First-principles data

PBE0-D3(BJ)//ωB97X-D3(BJ) predicts that the encounter complex of RuH<sub>2</sub>(PF<sub>3</sub>)<sub>3</sub> and CH<sub>3</sub>OH en route to the oxidative-addition product RuH<sub>3</sub>(CH<sub>3</sub>O)(PF<sub>3</sub>)<sub>3</sub> in the gas phase (2S+1 = 1) (remark: not checked against measurements) has a H(298 K) − ΣH(free reactants, 298 K) of -77.7 kJ mol⁻¹.

PBE0-D3(BJ)//ωB97X-D3(BJ) predicts that the entrance-channel complex of the gas-phase WCl<sub>5</sub> + c-(OSiH<sub>2</sub>OSiH<sub>2</sub>OSiH<sub>2</sub>OSiH<sub>2</sub>) → W(OSiH<sub>2</sub>OSiH<sub>2</sub>OSiH<sub>2</sub>OSiH<sub>2</sub>Cl)Cl<sub>4</sub> reaction (doublet; second reactant: a molecular model of a siloxane ring of four Si; surface modeled: silica) (remark: not checked against measurements; strong spin-orbit coupling is left out) has a H(298 K) − ΣH(free reactants, 298 K) of -44.3 kJ mol⁻¹.

PBE0-D3(BJ)//ωB97X-D3(BJ) predicts that the product complex for the gas-phase protonolysis reaction Ta(CH<sub>3</sub>O)<sub>5</sub> + HCOOH → Ta(CH<sub>3</sub>O)<sub>4</sub>(HCOO) + CH<sub>3</sub>OH (2S+1 = 1) (remark: not checked against measurements) has a H(298 K) − ΣH(free reactants, 298 K) of -109.7 kJ mol⁻¹.

r2SCAN-D4//ωB97X-D3(BJ) predicts that the initial complex formed between WO<sub>2</sub>(NH<sub>2</sub>)Cl and NH<sub>3</sub> in the gas phase before protolytic cleavage to WO<sub>2</sub>(NH<sub>2</sub>)<sub>2</sub> and HCl (2S+1 = 1) (remark: not checked against measurements) has a H(298 K) − ΣH(free reactants, 298 K) of -67.8 kJ mol⁻¹.

ωB97M-V//ωB97X-D3(BJ) gives a reaction intermediate of Ga(C<sub>2</sub>H<sub>5</sub>)<sub>3</sub> + In(CH<sub>3</sub>)<sub>3</sub> → Ga(C<sub>2</sub>H<sub>5</sub>)<sub>2</sub>(CH<sub>3</sub>) + In(C<sub>2</sub>H<sub>5</sub>)(CH<sub>3</sub>)<sub>2</sub> (ligand exchange, gas phase) (singlet, not on the pathway, new bonds present alongside those to be cleaved) (remark: not checked against measurements) a H(298 K) − ΣH(free reactants, 298 K) of -31.3 kJ mol⁻¹.

r2SCAN-D4//ωB97X-D3(BJ) predicts that the reactant-side complex (gas-phase ligand exchange, TaF<sub>5</sub> + In(CH<sub>3</sub>)<sub>3</sub> → Ta(CH<sub>3</sub>)F<sub>4</sub> + In(CH<sub>3</sub>)<sub>2</sub>F) (2S+1 = 1) (remark: not checked against measurements) has a H(298 K) − ΣH(free reactants, 298 K) of -14.2 kJ mol⁻¹.

PW6B95-D3(BJ)//ωB97X-D3(BJ) gives a reaction intermediate of ReF<sub>6</sub> + AlH<sub>3</sub> → ReHF<sub>5</sub> + AlH<sub>2</sub>F (ligand exchange, gas phase) (doublet, with both the old and the new bonds) (remark: not checked against measurements; strong spin-orbit coupling is left out) a H(298 K) − ΣH(free reactants, 298 K) of -122.4 kJ mol⁻¹.

PBE0-D3(BJ)//ωB97X-D3(BJ) gives the RuOClF<sub>3</sub>···Al(CH<sub>3</sub>)<sub>2</sub>F product complex formed by gas-phase ligand exchange between RuOF<sub>4</sub> and Al(CH<sub>3</sub>)<sub>2</sub>Cl (2S+1 = 1) (remark: not checked against measurements) a H(298 K) − ΣH(free reactants, 298 K) of -152.0 kJ mol⁻¹.